First-principles data

According to r2SCAN+rVV10 on r2SCAN geometries, one impact of a neutral 50 eV Ar atom on uncovered W(110) substrate (incident along the normal, aimed at a point 0.1 Å from the middle of the widest gap between the top atoms, on a line that passes 1.57 Å from W at the top and 1.73 Å from W at the top, slab at 0 K, at the moment of the greatest force on the projectile) (remark: not checked against measurements; one trajectory, not a mean) has a potential energy (relative to the slab at rest and the projectile far away) of 32.32 eV.

At the r2SCAN+rVV10 level, a free-standing ZrO$_{2}$ slab (parent phase: polar orthorhombic Pca21, orientation: (001), cation layers: 2) (polar axis c, with 2 H2O taken up on each face per 27 Å² cell) (remark: not checked against measurements; it may have no barrier to the lower form; only metastable) shows a mean bond length of O bound to 3 cations (at the polarization's negative face) of 2.11 Å, a mean Bader charge of O bound to 3 cations (at the polarization's negative face) of -1.30 e, a mean bond length of OH bound to 2 cations (at the polarization's negative face) of 2.23 Å and a mean Bader charge of OH bound to 2 cations (at the polarization's negative face) of -0.68 e.

At the r2SCAN on HSE06 geometries level, the Mg$_\text{Al}$–N$_\text{O}$ pair in corundum (Al$_{2}$O$_{3}$) (charge 0, spin 1, about C1 symmetry, nucleus: Al with 5 O at 1.80 to 1.94 Å and 1 N at 2.25 Å, 2.25 Å from the atom with the most spin) shows a quadrupole coupling eQVzz/h of ²⁷Al of 3.91 MHz and a net spin on the atom (in its Voronoi cell) of 0.013 electrons.

At the LAK with a full core hole on r2SCAN geometries level, an O atom (neighbours Zn at 1.94 Å (which has 4 O), In at 2.02 Å (6 O), In at 2.08 Å (6 O)) in amorphous In-Zn-O with In:Zn = 5:1 (defect-free, quenched sample 3, 1 eV broadening, energy scale calibrated to ZnO's measured peak) (remark: such values missed their lab check; a learned potential made the glass) shows an onset of the O K-edge absorption (where the cross-section reaches 0.25 Mb) of 531.53 eV, a centroid of the O K-edge absorption (over 528 to 548 eV) of 538.56 eV, a peak energy of the O K-edge absorption (1st of 4 peaks) of 533.1 eV, a peak energy of the O K-edge absorption (2nd of 4 peaks) of 535.4 eV, a peak energy of the O K-edge absorption (3rd of 4 peaks) of 538.1 eV and a peak energy of the O K-edge absorption (4th of 4 peaks) of 544.6 eV.